V14PdIr [Pm-3m]
functional: DFT-HSE06
enthalpy of formation: -0.22 eV/atom

Ti2Sn2SSe7 [Cm]
functional: DFT (LDA)
remark: doubtful: it includes the strain energy of another functional's geometry
enthalpy of formation: -0.74 eV/atom

Ta$_6$Ru$_5$Rh [C2/m, No. 12]
functional: DFT-PBEsol
enthalpy of formation: -0.37 eV/atom

LaRhAsF [P4/nmm, No. 129]
functional: PET-MAD-S 1.6 (machine-learned potential)
enthalpy of formation: -2.24 eV/atom

ordered Mo$_{0.5}$W$_{0.5}$Te$_2$ [Pmn2$_1$, No. 31]
functional: HSE06+D3(BJ)
enthalpy of formation: -0.23 eV/atom

Ni$_2$CuTe$_6$ [C2/m, No. 12]
functional: r²SCAN+D3(BJ)
enthalpy of formation: -0.16 eV/atom

SrAg$_3$Ga$_2$ [C2/m, No. 12]
functional: DFT-PBEsol
enthalpy of formation: -0.25 eV/atom

Zn5CdB2P2O14 [P1]
functional: DFT-PBEsol
enthalpy of formation: -1.96 eV/atom

ScRh$_6$Ga$_5$ [Cmmm, No. 65]
functional: r²SCAN+SOC
enthalpy of formation: -0.85 eV/atom

Y$_3$PdAl$_3$Si$_2$ [P-62m, No. 189]
functional: DFT (LDA)
remark: doubtful: it includes the strain energy of another functional's geometry
enthalpy of formation: -0.86 eV/atom

ScPd$_6$Pb$_2$ [P-62m, No. 189]
functional: SCAN+rVV10
enthalpy of formation: -0.44 eV/atom

MoCu4Ni3 [Pmm2]
functional: PET-OMat-S (machine-learned potential)
enthalpy of formation: 0.12 eV/atom